1. MgCrMn₂B₄ in Pmmm, orthorhombic: PBEsol lowest zone-centre optic mode frequency (negative when imaginary) 148.9 1/cm
2. Cs₄Ag₂AsSb in Amm2, orthorhombic: PET-OMat-S (machine-learned potential) lowest zone-centre optic mode frequency (negative when imaginary) 30.07 1/cm